First-principles data

| Formula | Space group | Case | Method | Remark | Result |
|---|---|---|---|---|---|
| SiO$_{2}$(101) (α-cristobalite, single SiOH: 4.9 nm⁻²) | - | adsorbed product of the step O-H* + VO(OiPr)3 → O-V(OH)(OiPr)3*, adsorbed at a surface density of 0.61 × 10¹⁴ per cm² | r2SCAN on r2SCAN+rVV10 geometries | the product may have lower forms | vacuum level with the adsorbate relative to that of the adsorbate-free surface -0.72 eV |
| amorphous Si3N4 with 4.3 NH2 and 4.3 NH per nm² | - | etch step (*N)Si(OH)3 + H2O(g) + H2O(g) → *NH + H2O(g) + Si(OH)4(g) (H2O breaking the last Si-N back bond, with a second H2O as the proton's relay; once the site has reacted with 2 H2O), at the Si that starts bonded to O at 1.62, O at 1.64, O at 1.64 and N at 1.75 Å, whose 1.75 Å bond breaks, 1.16 nm² cell | transition-state theory on RPBE//r2SCAN+rVV10 | r2SCAN+rVV10 missed its lab check on barriers; a higher saddle may lie on the way; a lower path may exist; its edge-sharing tetrahedra may be unusually reactive; one patch of a glass that a learned potential made; one site of one small amorphous model; the surface is metastable, as it has a lower form | log10 of the forward rate constant (s⁻¹) at 25 °C, starting from the adsorbed reactant -32.8; log10 of the forward rate constant (s⁻¹) at 250 °C, starting from the adsorbed reactant -14.1; log10 of the forward rate constant (s⁻¹) at 600 °C, starting from the adsorbed reactant -4.2 |
| bixbyite In$_{2}$O$_{3}$ | Ia$\bar{3}$ | Co replacing In, In(S$_{6}$) site, +1 charge state, 1 unpaired electron, without free-carrier scattering, defect density 1×10^20 cm^-3, at 300 K, relaxation-time approx. | PBEsol (partly with r2SCAN force constants) + T-matrix and Boltzmann transport | the same calculation in r2SCAN missed its lab check on dopants that give free carriers; the defect's scattering is probably a little low; leaves out scattering by the defect's spin or reorientation; the change in the bonds probably reaches beyond the atoms calculated; sensitive to a small gap between the defect's levels | phonon frequency f_50 at 50% of the accumulated κ$_{ph}$ 1.5 THz; Λ$_{ph}$ at 50% cumulative κ$_{ph}$ 130 nm |
| decomposition HCOOH* → HCO* + OH* at 1.9 (Cp) nm⁻² precoverage on Rh(111) | - | cell cross-section 1.57 nm^2 | harmonic transition-state theory on r2SCAN+rVV10//rev-vdW-DF2 | the same calculation in rev-vdW-DF2 missed its lab check on clean surfaces' barriers; an adsorbed state may be short-lived; the slab's lower magnetic state isn't used | log10 k$_{f}$(200 °C) in s⁻¹ 9.9; log10 k$_{f}$(300 °C) in s⁻¹ 10.3; log10 k$_{f}$(400 °C) in s⁻¹ 10.5 |
| the reaction TiCpCl3* → TiCpCl2* + Cl* on Al-terminated γ-TiAl(110) precovered with 3.7 CH3CH(CH2)CH3 per nm² | - | 1.37 nm² cell | rev-vdW-DF2 | this method missed its lab check on clean surfaces' barriers; the barrier may be too high, as the path starts above the reactants' lowest state; the surface itself rearranges; the layer rearranges into a higher form than its reference, and a lower one may exist; may include a further rebuilding of the surface | transition-state energy relative to the gas-phase reactant 0.26 eV |
| hydroxylated monoclinic ZrO2(-111), with 4.5 bridging OH per nm² | - | band of the Zr-O stretch of OH bonded to Zr (one mode per cell) at the reacting site after the step O-HfCl3* + H2O → O-HfCl2(OH)* + HCl (earlier: HfCl4 binds at O-H and loses Cl as HCl), 1.3 nm² cell | r2SCAN+rVV10 | the product may have lower forms | mean internuclear distance r of the bonds taking part in the stretch 2.087 Å; Cartesian interatomic force constant along the bond 9.3 eV/Å² |
| HCOOH* → HCO* + OH* on CO-precovered Mo(110) (7.1 CO/nm²) | - | cell cross-section 1.12 nm^2 | harmonic transition-state theory on rev-vdW-DF2 | this method missed its lab check on clean surfaces' barriers | log10 k$_{f}$(200 °C) in s⁻¹ 9.1; log10 k$_{f}$(300 °C) in s⁻¹ 9.9; log10 k$_{f}$(400 °C) in s⁻¹ 10.5 |
| amorphous In-Zn oxide (In:Zn = 5:1) | - | O atom (bonded to 3 In; 3.29 Å from the defect) at an O vacancy (charge +2; the missing O was bonded to 3 In; nearest metals In at 2.2 Å, In at 2.4 Å, In at 2.7 Å, Zn at 2.9 Å and In at 3.4 Å) | DFT (r2SCAN) | not checked against measurements; a learned potential made the glass; without the cell's charged background, about 0.2 eV higher per unit of positive charge; with the core hole its sign may differ | initial-state chemical shift of the O 1s binding energy from its mean in the defect-free film -0.40 eV; initial-state oxygen 1s core-electron binding energy minus that of the same atom without the defect 0.25 eV |
| cubic Y2O3 | Ia-3 | Zr on Y's site, charge 0, spin 1/2, on the Y site with 6 O at a mean 2.28 Å, about C3 symmetry, nucleus: Y with 6 O at 2.25 to 2.32 Å, 3.5 Å from the atom with the most spin, mean of 3 alike | DD-PBE0 on HSE06 geometries | - | integrated spin magnetization in the atom's Voronoi volume 0.001 electrons |
| amorphous In-Ga-Zn oxide (In:Ga:Zn = 1:4:1) | - | O atom (bonded to 2 Ga and 1 Zn; 2.70 Å from the defect) at interstitial H (charge -1; as a hydroxyl; nearest metals Zn at 2.4 Å, Ga at 2.4 Å, Ga at 2.4 Å, Ga at 2.5 Å and Ga at 2.7 Å) | DFT (r2SCAN) | not checked against measurements; a learned potential made the glass; metals trap two of the electrons, and in HSE06 such forms are almost never as stable as charge +1; includes a lasting rearrangement of the glass; without the cell's charged background, about 0.2 eV higher per unit of positive charge; with the core hole its sign may differ | initial-state chemical shift of the O 1s binding energy from its mean in the defect-free film -0.40 eV; initial-state oxygen 1s core-electron binding energy minus that of the same atom without the defect 0.48 eV |
| amorphous InGaZnO4 with 6.9 OH per nm² | - | N atom (in C3H10NOSn; bonded to 2 C and Sn, and to Ga of the surface) of the adsorbed product of the step O-SnMe(NMe2)2* + H2O → O-SnMe(NMe2)(OH)* + HNMe2 (earlier: SnMe(NMe2)3 binds at O-H and loses NMe2 as HNMe2), coverage 0.86 per nm² | PBEsol ΔSCF on r2SCAN+rVV10 geometries | not checked against measurements; one small patch, and a learned potential made the glass; the surface is metastable, as it has a lower form; the product may have lower forms | core-level N 1s binding-energy shift (relative to N bonded to 2 C and Sn in gaseous SnMe(NMe2)3) 0.63 eV |
| bare Ag(111) | - | ordered monolayer of the thiol C7H8S (R-SH → RS* + ½ H2, R = benzyl), 3.47 molecules per nm², 1 per cell | r2SCAN+rVV10 on rev-vdW-DF2 geometries | not checked against measurements | WF of the uncoated surface 4.57 eV |
| clean AlN(10$\bar{1}$0) surface | - | F atom (in C5H2F5O2; bonded to C; one of 4 alike) of reacted hexafluoroacetylacetone (enol) (split into C5H2F5O2 (on Al and N) and F (on Al)), adsorbed at a surface density of 1.08 × 10¹⁴ per cm² | PBEsol ΔSCF on r2SCAN+rVV10 geometries | not checked against measurements; other products may be lower | F 1s binding energy shift with respect to F bonded to C in Hhfac vapor, average of 6 like atoms -1.03 eV |
| wurtzite GaN | - | Li-Si pair (Li$_\text{Ga}$–Si$_\text{Ga}$), charge 0, spin 1/2, about Cs symmetry, nucleus: Si with 4 N at 1.73 to 1.79 Å, part of the defect, 5.13 Å from the atom with the most spin | PBEsol on HSE06 geometries | - | integrated spin magnetization in the atom's Voronoi volume 0.000 electrons |
| hexagonal MoP | P$\bar{6}$m2 | one O atom captured by the Mo monovacancy | DFT (r2SCAN) | not checked against measurements | log₁₀ c$_{v}$ for 50% O trapping at 100 °C (c$_{v}$ in vacancies per host atom) -13.3; log₁₀ c$_{v}$ for 50% O trapping at 400 °C (c$_{v}$ in vacancies per host atom) -7.8; log₁₀ c$_{v}$ for 50% O trapping at 800 °C (c$_{v}$ in vacancies per host atom) -5.3 |
| cleavage of the Si–N bond by aqueous F⁻ in the SiF$_{3}$-NHBH$_{2}$ cluster model of SiBN | - | explicit solvation by 3 further H2O, 1 mol dm⁻³ etchant, by an associative mechanism | r2SCAN-D4/SMD//B3LYP-D4 | this method missed its lab check | free energy of the pre-reaction complex with respect to the isolated reactants at 25 °C 18.4 kJ/mol; relative free energy ΔG of the adduct IM1 at 25 °C (separated reactants taken as zero) -31.1 kJ/mol; Gibbs energy of the Si–O bond-forming transition state (TS2) at 25 °C measured from the reactants at infinite separation -11.5 kJ/mol; relative free energy at 25 °C of the adduct formed as the second intermediate, with the sum of the isolated reactants set to zero -20.3 kJ/mol; ΔG of TS3 vs. separated reactants (Si-N bond breaking, 3 H transfers, 25 °C) 30.9 kJ/mol; ΔG(separated reactants → product complex) at 25 °C -76.6 kJ/mol |
| the reaction Ru(CH2CHCH2)2(cod)* + O* → Ru(CH2CHCH2)2* + cyclo[CH(O)CH2CH2CHCHCH2CH2CH]* on Ru(0001) precovered with 7.5 O per nm² | - | 1.59 nm² cell, cod: 1,5-cyclooctadiene | harmonic transition-state theory on r2SCAN+rVV10//rev-vdW-DF2 | the same calculation in rev-vdW-DF2 missed its lab check on clean surfaces' barriers; only an estimate, as no saddle converged; may be too fast, as any rise to the separated fragments isn't counted | log10 of the forward rate constant in s⁻¹ at 200 °C, per site at unit coverages -21.9; log10 of the forward rate constant in s⁻¹ at 300 °C, per site at unit coverages -15.5; log10 of the forward rate constant in s⁻¹ at 400 °C, per site at unit coverages -11.0 |
| cubic Pt | Fm$\bar{3}$m | kink on the close-packed B-type step (triangular microfacet) on the (111) surface, Pt atom with coordination number 6 (cutoff 3.32 Å) on the unreconstructed (13 15 7) vicinal surface, kink spacing 9.7 Å, terrace width 8.0 Å | DFT (PBEsol) | - | atomic shift from the bulk-truncated position perpendicular to the vicinal plane (positive toward the vacuum) -0.22 Å; average change from bulk in the lengths of bonds to neighboring atoms -3.9 %; occupied d-band center relative to the Fermi level -2.56 eV |
| diamond-cubic Ge | Fd$\bar{3}$m | Sb–vacancy pair (E center) (Sb$_\text{Ge}$–Vac$_\text{Ge}$), at the measured lattice, charge -2, spin 1/2, about Cs symmetry, nucleus: Ge with 3 Ge at 2.48 to 2.53 Å, with the most spin, mean of 2 alike | DD-PBE0 on HSE06 geometries | probably depends on the cell's size; the isotropic part lacks core polarization | isotropic hyperfine coupling A$_{iso}$ of the ⁷³Ge nucleus -119 MHz; anisotropic ⁷³Ge hyperfine coupling constant b (A∥ = a + 2b) -5.05 MHz |
| CuAu-I ordered GaInAs$_{2}$ | - | Si-H pair (Si$_\text{In}$–H$_\text{i}$), In and Ga in alternate (001) planes (the real alloy is mostly random), charge 0, Cs symmetry, local vibrational mode: the 5th highest of 5 | DFT (r2SCAN) | - | proportion of the vibrational mode's kinetic energy localised on the silicon of the defect 0.82; mode kinetic energy fraction on As at 2.43 Å from the defect's Si 0.09; fractional contribution to the mode's kinetic energy from the larger contributor of 2 arsenic atoms 2.40 Å from the defect's silicon 0.04; mode kinetic energy fraction on As at 2.40 Å from the defect Si atom (lower value of 2 such neighbors) 0.04; inclination to the c axis of the motion of the silicon atom in the defect 34 ° |
| layer of atomic F on the Mo/Si-terminated tetragonal MoSi2(110) surface | - | θ_F = 9.3 atoms/nm² | BEEF-vdW on rescaled rev-vdW-DF2 geometries | the same calculation in rev-vdW-DF2 missed its lab check on pure metals; metastable, as a structure with a displaced host atom lies lower | ⟨E$_{ads}$⟩ per F, reference HF(g) − ½ H$_{2}$(g), negative if exothermic -0.76 eV |
| hydroxylated anatase TiO$_{2}$(001) surface (4.7 terminal OH/nm²) | - | Ti atom (in C8H19O3Ti; bonded to 3 O, and to 2 O of the surface) of the adsorbed product of the step O-Ti(OtBu)3* + H2O → O-Ti(OH)(OtBu)2* + tBuOH (earlier: Ti(OtBu)4 binds at O-H and loses OtBu as tBuOH), adsorbed at a surface density of 0.78 × 10¹⁴ per cm² | PBEsol ΔSCF on r2SCAN+rVV10 geometries | its lab check passed, but had no case like this; the real surface's full reconstruction is left out; its calibration, in a metal, may not carry over; the product may have lower forms; less sure for a transition metal in a compound | Ti 2p3/2 BE (vs. E$_{vac}$ of the adsorbate-free surface, one-point calibration to experiment) 462.53 eV |
| zinc-blende ZnS | F-43m | Ga on Zn's site | DFT (r2SCAN) | this charge state isn't settled | shortest Ga–S bond length, q = +1 2.29 Å; displacement of Ga from the lattice site in charge state +1 0.01 Å; shortest Ga–S bond length, q = 0 2.45 Å; displacement of Ga from the lattice site in charge state 0 0.11 Å; shortest Ga–S bond length, q = -1 2.48 Å; displacement of Ga from the lattice site in charge state -1 1.37 Å |
| HOCl + SiH(SiH$_{3}$)(OSiH$_{3}$)$_{2}$ → HCl + Si(OH)(SiH$_{3}$)(OSiH$_{3}$)$_{2}$ (in water) | - | pure water as a continuum only, non-dissociated solutes at 1 mol/L | r2SCAN-D4/SMD//B3LYP-D4 | checked against only a few measurements | Gibbs free energy of reaction at 25 °C -365.2 kJ/mol |